compound, space group, system, theory, remark, energy of substitution [eV]
Mg5RhAg, P4/mmm, "Ru_Rh, 1 of 4 replaced", PBEsol, -, 1.42
Ru2GaB, C2/c, "Pt_Ru, 1 of 12 replaced", r2SCAN, -, 0.26
SrNi2Zn3, P6/mmm, "Pt_Ni, 1 of 12 replaced", PET-OMat-S (machine-learned potential), -, -1.10
TaWS2Se2, R3m, "Te_Se (next to 3 W), 1 of 8 replaced", TM, doubtful: it includes the strain energy of another functional's geometry, 0.77
RuWO5, Pmma, "P_O (next to 2 Ru), 1 of 20 replaced", PBEsol, -, 4.32
majindeite (Mg2Mo3O8), -, "Cu_Mg (6-fold site), 1 of 4 replaced", r2SCAN+rVV10, doubtful: it includes the strain energy of another functional's geometry, 5.34
Sr2Bi2O5, P2_1/c, "Sb_Bi, 1 of 8 replaced", MS1, doubtful: it includes the strain energy of another functional's geometry, -0.79
AlAgS₂, No. 156, "Bi-on-Al substitution, 1 in 9", r2SCAN+rVV10, -, 2.93